| formula | symmetry | system | functional | HSE06 κph(300 K) along the crystallographic c axis from the Peierls–Boltzmann equation [W/mK] |
|---|---|---|---|---|
| La3Bi2ThHO3 | Pmm2 | temperature: 300 | HSE06 | 2.03 |
| NbBO4 | I41/amd | temperature: 300 | HSE06 | 49.65 |
| Ti₂Al₂SiO₉ | C2/c | temperature: 300 | HSE06 | 3.54 |